Calculated properties

* the reaction SiH3SiH2* → SiH3* + SiH2* on Si-terminated HfSi(210) (axes b < c < a): harmonic transition-state theory on r2SCAN+rVV10//rev-vdW-DF2 (remark: the same calculation in rev-vdW-DF2 missed its lab check on barriers; an adsorbate has partly split) log10(k1/s⁻¹), forward step, T = 200 °C 3.7, log10(k1/s⁻¹), forward step, T = 300 °C 5.4, log10(k1/s⁻¹), forward step, T = 400 °C 6.5
* MoO2 adsorbed on Mo(321), surface cell area 1.11 nm²: RPBE//rev-vdW-DF2 (remark: not checked against measurements; at best metastable in rev-vdW-DF2) average adsorption energy per adsorbate at a coverage of 9.0 nm⁻² (negative if bound) -4.82 eV, average adsorption energy per adsorbate at a coverage of 10.8 nm⁻² (negative if bound) -3.97 eV